tetragonal Al5NP4 (I-4, #82), neutral Al vacancy defect (next to 1 N), 30-atom cell
functional: DFT (PBEsol)
net spin magnetization integrated over the cell: 0.999 Bohr magnetons
largest local magnetic moment (spin contribution): 0.165 Bohr magnetons

L12 TiAl3 (Pm-3m)
functional: HISS
DOS near EF (about ±0.4 eV): 0.420 states/eV per atom

triclinic NaAuI4O12 (P1, #1), Zr atom occupying an I lattice site (site 2 of 4), 1 in 8
functional: vdW-DF2
net spin magnetization integrated over the cell: 1 Bohr magnetons
largest local magnetic moment (spin contribution): 0.243 Bohr magnetons

Sc2Pd5Al (Pbam), neutral N interstitial, 32-atom cell, from the pure elements
functional: r2SCAN meta-GGA
defect formation enthalpy ΔHf: 0.0 eV

Pb4Cd3S5Te2 (P1), neutral Cd vacancy (site 3 of 3), 28-atom cell, from the pure elements
functional: PET-OMat-S (machine-learned potential)
defect formation enthalpy ΔHf: 1.6 eV

V2GaC MAX phase, As atom occupying a Ga lattice site, 1 in 8
functional: PET-OMat-S (machine-learned potential)
substitution energy: 0.0 eV

3R-copper gallium oxide, Zr atom occupying a Cu lattice site, 7.69% Zr
functional: r2SCAN meta-GGA
remark: doubtful: the moment doesn't fit the electron count, so bands are partly filled on this k-mesh
net spin magnetization integrated over the cell: 2.527 Bohr magnetons
largest local magnetic moment (spin contribution): 0.579 Bohr magnetons

tetragonal Nb3Ru4Cu (I4/mmm, #139), (100) surface, 4.4 Å film
functional: HSE06 hybrid DFT
remark: doubtful
DOS near EF (about ±0.2 eV): 0.383 states/eV per atom

Ca2Au2Cu (Immm), (100) surface, 8.4 Å film
functional: MACE-MPA-0 (machine-learned potential)
γ_surf: 0.7 J m⁻²

tetragonal ZrNi5As (P4/mmm, #123)
functional: optB88-vdW
DOS near EF (about ±0.4 eV): 0.429 states/eV per atom

Rb4SSe (R-3m), Ba substituting for Rb (10-fold site), 1 in 16
functional: B3PW91
remark: doubtful: the k-mesh, or the interpolation on it, may be too coarse
calculated widest band gap in the vicinity of the Fermi level: 2.090 eV

orthorhombic Nd2Ni2Al (Immm, #71)
functional: HSE06 hybrid DFT
net spin moment: 1.2 μB/atom

Hf6NiSe2 (P-62m), (10-10) surface, 12.7 Å film
functional: DFT (PBEsol)
DOS near EF (about ±0.2 eV): 0.881 states/eV per atom

orthorhombic URuB4 (Cmmm, #65), (010) surface, 9.3 Å film
functional: HSE06 hybrid DFT
DOS near EF (about ±0.2 eV): 0.329 states/eV per atom

HfNi6Sb (P4/mmm), Ta substituting for Hf, 1 in 4
functional: r2SCAN meta-GGA
a: 3.694 Å
unit-cell parameter c: 7.336 Å
average distance from the impurity site to the 12 nearest atoms: 2.569 Å
change in cell volume per atom: -0.520 %

monoclinic Sc3TeSe (P2_1/m, #11)
functional: r2SCAN meta-GGA
smallest interatomic separation: 2.697 Å